Computed values

AlB4NP4 in R3m, rhombohedral (at 10 GPa) was studied in DFT-PBEsol, where its atomic volume equals 10.9 Å³ per atom.
Within DFT-HSE06, IrPtNi3Al5 in P4mm, tetragonal is found to have a density of states within about 0.2 eV of the Fermi energy of 0.235 states/eV per atom.